| Crystal | Symmetry | Functional | Bulk elastic modulus [GPa] |
|---|---|---|---|
| Cr2Ti2C3 | C2/m, monoclinic | r2SCAN | 197 |
| Hf2Lu2N3 | R-3m, rhombohedral | r2SCAN | 192 |